Calculated properties

An O atom (bonded to 4 Ga; to 3 Ga without the defect; 3.82 Å from the defect) at interstitial H (charge -1; as a hydroxyl; nearest metals Ga at 2.4 Å, Ga at 2.4 Å, Ga at 2.5 Å, Ga at 2.8 Å and Ga at 3.2 Å) in Ga2O3 with an amorphous structure was studied in r2SCAN (remark: such values missed their lab check; a learned potential made the glass; metals trap two of the electrons, and in HSE06 such forms are almost never as stable as charge +1; includes a lasting rearrangement of the glass), where its quadrupole coupling C_Q of ¹⁷O equals 2.68 MHz and its field-gradient asymmetry η equals 0.38.